Calculated properties

## Si(100)-(2×1) with two H per dimer, one on each dimer atom, reaction Si-H* + Hf(MeCp)2Me2 → Si-Hf(MeCp)2Me* + CH4 (Hf(MeCp)2Me2 = dimethylbis(methylcyclopentadienyl)hafnium), 1.18 nm² supercell, gas pressure 10 Pa
transition-state theory on r²SCAN+rVV10 results
remark: this method missed its lab check on sticking probabilities; crowded by its periodic images
Arrhenius activation energy of the reaction from the adsorbed state at 250 °C: 1.04 eV
log10 of the pre-exponential factor for the reaction from the adsorbed state in s⁻¹ at 250 °C: 11.8
log10 of the surface reaction rate constant relative to the adsorbed state, k in s⁻¹, T = 250 °C: 1.7

## gas-phase dissociative ionization e⁻ + SiMe2I2 → SiMeI2 + CH3⁺ + 2 e⁻
r²SCAN-D4//ωB97X-D3(BJ) results
remark: not checked against measurements
0 K thermochemical limit for the reaction: 13.59 eV

## bare W(110) surface, reaction Hf(OtBu)4 → C16H35HfO4* + H* (by C-H scission; Hf(OtBu)4 = tetrakis(tert-butoxo)hafnium) at a full inhibitor layer of trimethoxy(propyl)silane (bound by Si(nPr)(OMe)3 → SiC5H13O2* + CH2O* + ½ H2; 2.0 per nm²), 1.48 nm² of surface per supercell
rev-vdW-DF2//r²SCAN+rVV10 results
remark: not checked against measurements; the inhibitors move aside, over an unknown barrier
reaction energy from the separated reactants to the adsorbed products: 0.40 eV

## polar o-Hf$_{0.5}$Zr$_{0.5}$O$_{2}$ with 6.25% of the cations replaced by Ti, (001)-oriented film at -2% biaxial strain, single Hf$_{15}$Zr$_{15}$Ti$_{2}$O$_{64}$ special quasirandom structure
r²SCAN+rVV10 results
mean Z* of Ti: 5.20 e
mean Z* of Hf: 5.28 e
mean Z* of Zr: 5.36 e
mean Z* of O: -2.66 e

## amorphous InGaO_x (In/Ga = 1/5), Ga atom (bonded to 4 O; 3.47 Å from the defect) at an O vacancy holding one H (charge +1; as H on metal; the missing O was bonded to 3 Ga; nearest metals Ga at 1.8 Å, Ga at 1.8 Å, Ga at 2.2 Å, Ga at 3.5 Å and Ga at 3.9 Å)
LAK on r²SCAN geometries results
remark: such values missed their lab check; a learned potential made the glass; the sign means little, as η is near 1
⁷¹Ga quadrupolar coupling constant C_Q: 18.8 MHz

## perovskite CaTiO3, (111) film at 0% biaxial strain, space group Pmn21, pseudocubic axes a ≤ b ≤ c
PBEsol results
remark: not checked against measurements
lattice constant a: 3.788 Å
lattice parameter b: 3.820 Å
c-axis lattice constant: 3.820 Å
V/Z: 55.28 Å³
average cation–anion–cation bond angle between linked octahedra: 153.9 °
largest departure of a unit-cell angle from 90°: 0.5 °

## polar Pca2₁ phase of ZrO$_{2}$ with 3.12 cat.% Ba and compensating vacancies on 1.56% of O sites, (111)-oriented film at 0% biaxial strain, single Zr$_{31}$BaO$_{63}$ special quasirandom structure
LDA results
remark: not checked against measurements
a: 5.232 Å
lattice constant b: 5.018 Å
c-axis lattice parameter: 5.052 Å

## splitting of surface-bound HF into adsorbed fluorine and hydrogen atoms on Ir(211)
rev-vdW-DF2 results
remark: not checked against measurements
ΔE of reaction with adsorbates at infinite separation: -0.85 eV